When AgBe4Cu5 (space group P4/m) (spin-orbit: if heavy) is calculated with isotropic Eliashberg theory in r²SCAN, the r2SCAN superconducting transition temperature from isotropic Eliashberg theory including any spin-orbit correction is 0.2 K.